Simulation summary

HgCd4SeTe4 (space group Cm, no. 8), (010) facet, 9.1 Å film / DFT-HSE06 / CBM depth below vacuum 3.81 eV
YSeO3F (space group P21/m) / CHGNet 0.3.0 (machine-learned potential) / average volume per atom 16.8 Å³/atom
RhNi4 intermetallic (space group I4/m, no. 87) / PET-OMat-S (machine-learned potential) / average volume per atom 11.5 Å³/atom
FeCoPt4Ni4 intermetallic (space group P4mm, no. 99), (110) facet, 3.8 Å film / DFT-r2SCAN / surface energy per unit area 2.21 J m-2
WTi5Ge2Si2 (space group Cmmm, no. 65), (100) facet, 7.1 Å film / HSEsol (remark: doubtful: it includes the strain energy of another functional's geometry) / surface energy per unit area 2.16 J m-2
Ti3NbGe8 (space group C222), Hf substituting for Nb, 1 in 4 / DFT-HSE06 / density of electronic states g(E) within roughly 0.4 eV on either side of the Fermi level 0.234 states/eV per atom
TiIr3 (space group P63/mmc), Nb substituting for Ti, 1 in 6 / AM05 (remark: doubtful: it includes the strain energy of another functional's geometry) / substitution energy 0.25 eV
ZrTi4NbN6 (zirconium titanium niobium nitride) (space group P3m1, no. 156) / DFT-r2SCAN / density of electronic states g(E) within roughly 0.4 eV on either side of the Fermi level 0.404 states/eV per atom